- AlBAs2 (space group P-4m2), -0.8% uniaxial strain along [001]: hybrid DFT (HSE06) calculated band gap 1.39 eV
- Mg2SiTe3Se (space group Cm): hybrid DFT (HSE06) calculated band gap 2.56 eV
- GaLuK2O4 (space group P2/m): DD-RSH-CAM calculated band gap 6.00 eV
- ordered ZnGa0.5Al1.5O4 (space group R-3m), +2.4% biaxial strain in the (0001) plane, other dimensions held: B3PW91 calculated band gap 5.34 eV
- GaCaH5 (space group P21), +1% biaxial strain in the (001) plane: BLYP+D3(BJ) calculated band gap 2.56 eV
- GaIrRuV (space group F-43m), at 1.5 GPa: hybrid DFT (HSE06) calculated band gap 0.00 eV
- NbKO3 (space group R-3): r2SCAN+D3(BJ) calculated band gap 4.44 eV
- HfRb2F6 (space group P-3m1): hybrid DFT (HSE06) calculated band gap 9.54 eV
- AgPtZr (space group I4mm): hybrid DFT (HSE06) calculated band gap 0.00 eV
- defect chalcopyrite Ga2CdS4: r2SCAN+rVV10 calculated band gap 2.69 eV [measured: band gap = 3.44 eV (defect chalcopyrite, 298 K)]
- InAl3N2PAs (space group P1): r2SCANh calculated band gap 2.13 eV
- SrNiRuSiGe (space group C2221): hybrid DFT (HSE06) calculated band gap 0.00 eV